Simulation summary

Q: What does harmonic transition-state theory on r2SCAN+rVV10//rev-vdW-DF2 give for the reaction MoOCl4* + Zn* → MoOCl3* + ZnCl* on Mo(110) (remark: the same calculation in rev-vdW-DF2 missed its lab check on barriers; only an estimate, as no saddle converged)?
A: The log10(kf/s⁻¹) at 200 °C, per site at unit coverages is 11.7, the log10(kf/s⁻¹) at 300 °C, per site at unit coverages is 11.8, the log10(kf/s⁻¹) at 400 °C, per site at unit coverages is 11.9 and the log10 of the reverse rate coefficient in s⁻¹ per surface site at 300 °C, for unit coverages of the reacting species is 7.6.

Q: What does harmonic transition-state theory on r2SCAN+rVV10//rev-vdW-DF2 give for the H-transfer step from adsorbed CHCCC to the Ru(10-15) surface, CHCCC* → CCCC* + H* (remark: the same calculation in rev-vdW-DF2 missed its lab check on barriers)?
A: The base-10 logarithm of the forward reaction rate constant in s⁻¹ at 200 °C is 7.4, the base-10 logarithm of the forward reaction rate constant in s⁻¹ at 300 °C is 8.3, the base-10 logarithm of the forward reaction rate constant in s⁻¹ at 400 °C is 9.0 and the log10 of the reverse rate coefficient in s⁻¹ per surface site at 300 °C, for unit coverages of the reacting species is 5.7.